DFT results

* Ta2Mo2Se5S3, freestanding sheet: GGA-PBE (remark: doubtful: it includes the strain energy of another functional's geometry) ΔE_mix vs. isostructural 2D Mo4Se5S3 and 2D Ta4Se5S3 8.926 meV atom⁻¹